{"formula": "Fe3Co2Ir2In", "sg": "Pmmm", "xc": "DFT (r2SCAN)", "remark": "doubtful: it includes the strain energy of another functional's geometry", "energy of mixing from Fe3Ir4In and Fe3Co4In in the Pmmm structure [meV/atom]": -15.71}